[HSE06 hybrid DFT] O vacancy with 2 Y substituting for 2 adjacent Hf near the monoclinic HfO2(001)/amorphous SiO2 interface, d = 0.7 Å from interface 1 into m-HfO2 (remark: one site in one model; this method missed its lab check): defect level (0/-1) measured from the valence band edge of monoclinic HfO2 = 5.15 eV